DFT results

Compound & Symmetry & Case & Functional & Result \\
\hline
SnHgCu$_2$S$_4$(101) surface & I$\bar{4}$2m, #121 & Hg-terminated, with S beneath and, on the other side, S-terminated, with Cu beneath & r2SCAN & mean surface excess energy per unit area 0.55 J/m²; directionally averaged mean tensile surface stress f 0.8 N/m \\
AlZn$_3$Sr$_4$(001) surface & Pmm2, #25 & Sr-terminated, with Al beneath and, on the other side, Sr-terminated, with Zn, Zn, Sr and Sr beneath & r2SCAN & mean surface excess energy per unit area 0.40 J/m²; directionally averaged mean tensile surface stress f 0.6 N/m \\
double perovskite IrLa$_2$LiO$_6$(001) surface & - & La$_2$O$_2$-terminated, with 2 O beneath and, on the other side, terminated by 2 O, with LiIr beneath & r2SCAN & mean surface excess energy per unit area 1.45 J/m²; directionally averaged mean tensile surface stress f 1.4 N/m \\
SnCu$_2$BaS$_4$(10$\bar{1}$0) surface & P3$_1$21, #152 & S-terminated, with CuS beneath and, on the other side, S-terminated, with Sn, S and Cu beneath & r2SCAN & mean surface excess energy per unit area 0.56 J/m²; energy of the lowest unoccupied surface state below the CBM 0.63 eV; directionally averaged mean tensile surface stress f 0.1 N/m \\
WTa(100) surface & Pm$\bar{3}$m, #221 & Ta-terminated, with W beneath and, on the other side, W-terminated, with Ta beneath & r2SCAN & mean surface excess energy per unit area 3.81 J/m²; directionally averaged mean tensile surface stress f 0.9 N/m \\
β′-RuNb(100) surface & - & Nb-terminated, with Ru beneath and, on the other side, Ru-terminated, with Nb beneath & r2SCAN & mean surface excess energy per unit area 2.60 J/m²; directionally averaged mean tensile surface stress f 1.9 N/m \\
V$_6$SrO$_{11}$(10$\bar{1}$1) surface & P6$_3$/mmc, #194 & terminated by half a plane of O, with V beneath and, on the other side, terminated by half a plane of O, with V and VO$_4$ beneath & r2SCAN & mean surface excess energy per unit area 1.35 J/m²; directionally averaged mean tensile surface stress f -0.2 N/m \\
L12 Ni$_3$Ge(100) surface & Pm$\bar{3}$m, #221 & NiGe-terminated, with 2 Ni beneath and, on the other side, terminated by 2 Ni, with NiGe beneath & r2SCAN & mean surface excess energy per unit area 2.34 J/m²; directionally averaged mean tensile surface stress f 1.6 N/m \\
SnIn$_3$Pd$_4$Ba$_2$(001) surface & P$\bar{4}$m2, #115 & terminated by half a plane of Ba, with In beneath and, on the other side, terminated by half a plane of Ba, with Pd beneath & r2SCAN & mean surface excess energy per unit area 0.85 J/m²; directionally averaged mean tensile surface stress f 0.6 N/m \\
CoBaF$_4$(010) surface & Cc, #9 & F-terminated, with F and Ba beneath & r²SCAN+U & mean surface excess energy per unit area 0.35 J/m²; energy of the lowest unoccupied surface state below the CBM 0.13 eV; directionally averaged mean tensile surface stress f 0.4 N/m \\
InNb$_4$Ti(110) surface & Cmmm, #65 & In-terminated, with Nb beneath and, on the other side, Nb-terminated, with Nb and Ti beneath & r2SCAN & mean surface excess energy per unit area 2.18 J/m²; directionally averaged mean tensile surface stress f 2.1 N/m \\
PdRhMg$_4$(001) surface & P4/mmm, #123 & Mg-terminated, with Rh beneath and, on the other side, Mg-terminated, with Pd beneath & r2SCAN & mean surface excess energy per unit area 0.60 J/m²; directionally averaged mean tensile surface stress f 0.7 N/m \\
V$_3$Te$_4$(001) surface & C2/m, #12 & terminated by half a plane of V, with Te beneath & r2SCAN & mean surface excess energy per unit area 0.77 J/m²; directionally averaged mean tensile surface stress f -0.3 N/m \\
CaLaPdZn & Amm2 & (011) surface, ending in half a plane of Ca over Pd and, on the other side, ending in half a plane of Ca over La & r2SCAN & mean surface excess energy per unit area 0.92 J/m²; directionally averaged mean tensile surface stress f 0.7 N/m \\
Ga$_4$Pt$_{13}$Y$_6$(211) surface & Im$\bar{3}$m, #229 & terminated by 2 Pt, with Pt beneath and, on the other side, terminated by 2 Y, with 2 Pt beneath & r2SCAN & mean surface excess energy per unit area 1.68 J/m²; directionally averaged mean tensile surface stress f 1.2 N/m \\
Al$_5$Pd$_3$La$_2$(110) surface & Ibam, #72 & La-terminated, with Pd beneath and, on the other side, PdAl-terminated, with 2 Al beneath & r2SCAN & mean surface excess energy per unit area 1.37 J/m²; directionally averaged mean tensile surface stress f 0.9 N/m \\
ZrCu5 & F-43m & (111) surface, ending in Cu over Cu and Zr and, on the other side, ending in 3 Cu over Zr & r2SCAN & mean surface excess energy per unit area 1.75 J/m²; directionally averaged mean tensile surface stress f 1.3 N/m \\
fluorite-type PtSn2 & Fm-3m & (100) surface, ending in 2 Sn over Pt and, on the other side, ending in Pt over 2 Sn & r2SCAN & mean surface excess energy per unit area 0.92 J/m²; directionally averaged mean tensile surface stress f -0.2 N/m \\
BeZn$_2$MgO$_4$(110) surface & I$\bar{4}$2m, #121 & O-terminated, with 2 Zn beneath and, on the other side, MgBeO$_2$-terminated, with O beneath & r2SCAN & mean surface excess energy per unit area 1.30 J/m²; position of filled surface states above the valence band edge 0.33 eV; directionally averaged mean tensile surface stress f -0.4 N/m \\
Co$_2$MgS$_4$(100) surface & Fd$\bar{3}$m, #227 & terminated by half a plane of Mg, with 2 S beneath & r2SCAN & mean surface excess energy per unit area 0.87 J/m²; position of filled surface states above the valence band edge 0.72 eV; directionally averaged mean tensile surface stress f 0.2 N/m \\
BaPt4Ge12 & Im-3 & (211) surface, ending in Ge over Pt (out of Pt2Ge2), Ge, Ge and Ge and, on the other side, ending in Ge over PtGe2 (out of Pt2Ge2) and Ge & r2SCAN & mean surface excess energy per unit area 1.06 J/m²; directionally averaged mean tensile surface stress f -0.1 N/m \\
MgZn7O8 & Cm & (001) surface, ending in Zn2O2 over MgZnO2 and, on the other side, ending in Zn2O2 over Zn2O2 and MgZnO2 & r2SCAN & mean surface excess energy per unit area 1.13 J/m²; position of filled surface states above the valence band edge 0.40 eV; directionally averaged mean tensile surface stress f -1.5 N/m \\
Al$_2$ScY(100) surface & P4/mmm, #123 & terminated by 2 Al, with YSc beneath and, on the other side, YSc-terminated, with 2 Al beneath & r2SCAN & mean surface excess energy per unit area 1.51 J/m²; directionally averaged mean tensile surface stress f 0.9 N/m \\
Ta$_5$Si(001) surface & Cmmm, #65 & terminated by 3 Ta, with Ta$_2$Si beneath and, on the other side, Ta$_2$Si-terminated, with 3 Ta beneath & r2SCAN & mean surface excess energy per unit area 2.77 J/m²; directionally averaged mean tensile surface stress f 4.2 N/m \\